First-principles data

Within r2SCAN meta-GGA, In1 Mo3 in Pm-3n is found to have a net magnetic moment μ of 0.00 μB per atom. Within r2SCAN+rVV10, Cu1 H6 Ra1 Rh1 in P6_3/m is found to have a net magnetic moment μ of 0.00 μB per atom. Within r2SCAN meta-GGA, Mg2Sc2O5 in P63/mmc is found to have a net magnetic moment μ of 0.00 μB per atom. Cu3 Nb1 O4 in P-1 was studied in r2SCAN meta-GGA, where its net magnetic moment μ equals 0.00 μB per atom. Ba1 Mo1 O6 Sn1 in P312 was studied in r2SCAN meta-GGA, where its net magnetic moment μ equals 0.00 μB per atom. Within r2SCAN+U, Li6MnO4 in Pnma is found to have a net magnetic moment μ of 0.00 μB per atom. Se6 Ta1 V2 Zr1 in P6_3 was studied in r2SCAN+rVV10, where its net magnetic moment μ equals 0.00 μB per atom. Within r2SCAN meta-GGA, Ca1 Pd5 in P6/mmm is found to have a net magnetic moment μ of 0.00 μB per atom.